With HSE06 on r2SCAN geometries, we obtain for an O atom (bonded to 3 In; 2.96 Å from the defect) at an O vacancy holding one H (charge +1; as H on metal; the missing O was bonded to 4 In; nearest metals In at 2.1 Å, In at 2.1 Å, In at 2.5 Å, In at 2.9 Å and Zn at 3.7 Å) in amorphous phase of In-Ga-Zn-O with 10:1:1 cation stoichiometry (remark: such values missed their lab check; a learned potential made the glass) a ¹⁷O quadrupolar coupling constant C_Q of 5.24 MHz. Calculations on N on O's site in rutile SnO2 (space group P42/mnm) (net spin 1 μB at charge 0 and 0 μB at charge -1) with DFT (r2SCAN) (remark: such barriers missed their lab check, and real ones can be far lower) yield a classical electron capture barrier at charge 0 from the configuration coordinate diagram of 0.18 eV, a Marcus-theory energy barrier to electron capture, initial charge 0 of 0.18 eV and a non-radiative hole-capture barrier by Marcus theory, starting from charge state -1 of 0.12 eV.